Computed values

underdense amorphous InGaZnO₄ of density 5.24 g/cm³, Ga atom (bonded to 4 O; 3.79 Å from the defect) at an O vacancy (charge 0; the missing O was bonded to 1 In, 1 Ga and 1 Zn; nearest metals Ga at 1.4 Å, Zn at 1.8 Å, In at 2.2 Å, Zn at 3.0 Å and In at 3.5 Å) by r2SCAN meta-GGA (remark: such values missed their lab check; a learned potential made the glass) -> ⁷¹Ga quadrupole coupling constant (C_Q) 12.7 MHz, electric-field-gradient (EFG) asymmetry η 0.56
amorphous-phase Ga₂O₃, Ga atom (bonded to 5 O; 3.99 Å from the defect) at interstitial H (charge -1; as H on metal; nearest metals Ga at 1.6 Å, Ga at 2.5 Å, Ga at 2.6 Å, Ga at 2.8 Å and Ga at 3.7 Å) by HSE06 on r2SCAN geometries (remark: such values missed their lab check; a learned potential made the glass; usually not the lowest form at this charge; includes a lasting rearrangement of the glass) -> ⁷¹Ga quadrupole coupling constant (C_Q) -11.9 MHz
amorphous Ga-Zn-O with Ga:Zn = 1:1, Ga atom (bonded to 4 O; 3.61 Å from the defect) at interstitial H (charge -1; as a hydroxyl; nearest metals Ga at 2.4 Å, Zn at 2.4 Å, Zn at 2.7 Å, Zn at 3.1 Å and Zn at 3.2 Å) by LAK on r2SCAN geometries (remark: such values missed their lab check; a learned potential made the glass; metals trap two of the electrons, and in HSE06 such forms are almost never as stable as charge +1; includes a lasting rearrangement of the glass) -> ⁷¹Ga quadrupole coupling constant (C_Q) 14.3 MHz